Computed values

With r²SCAN, we obtain for an H atom (neighbours Ga at 1.80 Å (which has 4 O), In at 1.94 Å (4 O); nearest O at 2.44 and 2.56 Å) at interstitial H (charge -1; as H on metal; nearest metals Ga at 1.8 Å, In at 1.9 Å, Ga at 2.6 Å, In at 2.8 Å and Zn at 3.5 Å) in a-InGaZnO4 obtained at a quenching rate of 3 K ps⁻¹ (remark: such values missed their lab check, which had only other elements; a learned potential made the glass; usually not the lowest form at this charge; includes a lasting rearrangement of the glass) a quadrupole coupling C_Q of ²H of -0.031 MHz and a field-gradient asymmetry η of 0.79.
With r²SCAN, we obtain for an H atom (neighbours Zn at 1.57 Å (which has 4 O), In at 1.98 Å (5 O); nearest O at 2.42 and 2.63 Å) at interstitial H (charge -1; as H on metal; nearest metals Zn at 1.6 Å, In at 2.0 Å, In at 2.7 Å, Ga at 3.1 Å and In at 3.4 Å) in amorphous In-Ga-Zn oxide (In:Ga:Zn = 3:1:1) (remark: such values missed their lab check, which had only other elements; a learned potential made the glass; usually not the lowest form at this charge) a quadrupole coupling C_Q of ²H of 0.069 MHz and a field-gradient asymmetry η of 0.43.
Calculations on an H atom (neighbours Zn at 1.68 Å (which has 3 O), Zn at 1.71 Å (3 O), Zn at 2.19 Å (3 O); nearest O at 2.58 and 2.68 Å) at an O vacancy holding two H (charge 0; as two H on metals; the missing O was bonded to 4 Zn; nearest metals Zn at 2.0 Å, Zn at 2.1 Å, Zn at 2.4 Å, Zn at 2.8 Å and Zn at 2.9 Å) in amorphous Ga-Zn mixed oxide with a molar Ga-to-Zn ratio of 1:5 with HSE06 on r2SCAN geometries (remark: such values missed their lab check, which had only other elements; a learned potential made the glass; includes a lasting rearrangement of the glass) yield a quadrupole coupling C_Q of ²H of 0.051 MHz and a field-gradient asymmetry η of 0.81.
Calculations on an H atom (of a hydroxyl; nearest O at 0.977 and 2.00 Å; its O has Ga at 1.89 Å (which has 4 O), Zn at 2.10 Å (5 O), Zn at 2.21 Å (4 O)) at interstitial H (charge +1; as a hydroxyl; nearest metals Zn at 2.3 Å, Ga at 2.5 Å, Ga at 2.6 Å, Zn at 2.7 Å and Ga at 3.1 Å) in amorphous InGaZnO_x (In/Ga/Zn molar ratio 1/3/6) with LAK on r2SCAN geometries (remark: such values missed their lab check, which had only other elements; a learned potential made the glass) yield a quadrupole coupling C_Q of ²H of 0.260 MHz and a field-gradient asymmetry η of 0.01.
Calculations on an H atom (neighbours In at 1.82 Å (which has 5 O), In at 2.44 Å (5 O); nearest O at 2.49 and 2.55 Å) at an O vacancy holding one H (charge -1; as H on metal; the missing O was bonded to 3 In and 1 Ga; nearest metals In at 1.6 Å, Ga at 1.7 Å, In at 2.4 Å, In at 2.4 Å and Ga at 3.6 Å) in amorphous In-Ga mixed oxide with a molar In-to-Ga ratio of 1:1 with LAK on r2SCAN geometries (remark: such values missed their lab check, which had only other elements; a learned potential made the glass; metals trap two of the electrons, and in HSE06 such forms are almost never as stable as charge +1) yield a quadrupole coupling C_Q of ²H of 0.047 MHz and a field-gradient asymmetry η of 0.18.
With r²SCAN, we obtain for an H atom (of a hydroxyl; nearest O at 1.002 and 1.60 Å; its O has Zn at 1.98 Å (which has 3 O), Zn at 2.01 Å (4 O), Zn at 2.15 Å (5 O)) at interstitial H (charge -1; as a hydroxyl; nearest metals Zn at 2.3 Å, Zn at 2.7 Å, Zn at 2.7 Å, Ga at 2.8 Å and In at 2.8 Å) in amorphous InGaZnO_x (In/Ga/Zn molar ratio 1/1/4) (remark: such values missed their lab check, which had only other elements; a learned potential made the glass; metals trap two of the electrons, and in HSE06 such forms are almost never as stable as charge +1; includes a lasting rearrangement of the glass) a quadrupole coupling C_Q of ²H of 0.187 MHz and a field-gradient asymmetry η of 0.03.
With HSE06 on r2SCAN geometries, we obtain for an H atom (neighbours Ga at 1.66 Å (which has 3 O), Ga at 1.83 Å (4 O); nearest O at 2.77 and 2.79 Å) at an O vacancy holding one H (charge +1; as H on metal; the missing O was bonded to 3 Ga; nearest metals Ga at 1.8 Å, Ga at 1.9 Å, Ga at 2.9 Å, Ga at 3.5 Å and Zn at 3.5 Å) in amorphous Ga-Zn mixed oxide with a molar Ga-to-Zn ratio of 2:1 (remark: such values missed their lab check, which had only other elements; a learned potential made the glass) a quadrupole coupling C_Q of ²H of 0.071 MHz and a field-gradient asymmetry η of 0.33.
Calculations on an H atom (of a hydroxyl; nearest O at 0.978 and 2.36 Å; its O has Ga at 1.98 Å (which has 4 O), In at 2.17 Å (6 O)) at interstitial H (charge -1; as a hydroxyl; nearest metals Ga at 2.4 Å, In at 2.5 Å, In at 2.8 Å, In at 3.0 Å and In at 3.6 Å) in amorphous InGaZnO_x (In/Ga/Zn molar ratio 3/2/1) with r²SCAN (remark: such values missed their lab check, which had only other elements; a learned potential made the glass; it may ionize in a larger cell; metals trap two of the electrons, and in HSE06 such forms are almost never as stable as charge +1) yield a quadrupole coupling C_Q of ²H of 0.263 MHz and a field-gradient asymmetry η of 0.08.
Calculations on an H atom (of a hydroxyl; nearest O at 0.982 and 1.91 Å; its O has Ga at 1.95 Å (which has 5 O), In at 2.18 Å (6 O), In at 2.51 Å (5 O)) at interstitial H (charge -1; as a hydroxyl; nearest metals Ga at 2.5 Å, In at 2.6 Å, In at 2.7 Å, In at 3.0 Å and In at 3.2 Å) in amorphous In-Ga-Zn oxide (In:Ga:Zn = 2:3:1) with HSE06 on r2SCAN geometries (remark: such values missed their lab check, which had only other elements; a learned potential made the glass; it may ionize in a larger cell; metals trap two of the electrons, and in HSE06 such forms are almost never as stable as charge +1) yield a quadrupole coupling C_Q of ²H of 0.245 MHz and a field-gradient asymmetry η of 0.09.
Calculations on an H atom (neighbours Ga at 1.66 Å (which has 3 O), Ga at 1.75 Å (3 O); nearest O at 2.68 and 2.69 Å; H at 2.26 Å) at an O vacancy holding two H (charge 0; as two H on metals; the missing O was bonded to 3 Ga; nearest metals Ga at 1.8 Å, Ga at 1.9 Å, Ga at 2.0 Å, Ga at 2.8 Å and Ga at 3.2 Å) in amorphous Ga2O3 with HSE06 on r2SCAN geometries (remark: such values missed their lab check, which had only other elements; a learned potential made the glass) yield a quadrupole coupling C_Q of ²H of 0.081 MHz and a field-gradient asymmetry η of 0.20.
With LAK on r2SCAN geometries, we obtain for an H atom (of a hydroxyl; nearest O at 0.977 and 1.74 Å; its O has Zn at 1.98 Å (which has 4 O), In at 2.09 Å (5 O), In at 2.52 Å (6 O)) at interstitial H (charge -1; as a hydroxyl; nearest metals In at 2.4 Å, In at 2.5 Å, In at 2.6 Å, Zn at 2.6 Å and In at 2.9 Å) in amorphous In-Zn mixed oxide with a molar In-to-Zn ratio of 2:1 (remark: such values missed their lab check, which had only other elements; a learned potential made the glass; the structure isn't a minimum in HSE06; it may ionize in a larger cell; metals trap two of the electrons, and in HSE06 such forms are almost never as stable as charge +1; includes a lasting rearrangement of the glass) a quadrupole coupling C_Q of ²H of 0.247 MHz and a field-gradient asymmetry η of 0.06.
With LAK on r2SCAN geometries, we obtain for an H atom (neighbours Zn at 1.76 Å (which has 3 O), Zn at 1.80 Å (3 O), Ga at 2.15 Å (5 O); nearest O at 2.70 and 2.73 Å) at an O vacancy holding two H (charge +2; as one H on metal and a hydroxyl; the missing O was bonded to 1 Ga and 3 Zn; nearest metals Zn at 1.8 Å, Zn at 1.9 Å, Ga at 2.2 Å, Zn at 2.9 Å and Ga at 3.3 Å) in amorphous InGaZnO_x (In/Ga/Zn molar ratio 1/3/2) (remark: such values missed their lab check, which had only other elements; a learned potential made the glass) a quadrupole coupling C_Q of ²H of -0.038 MHz and a field-gradient asymmetry η of 0.23.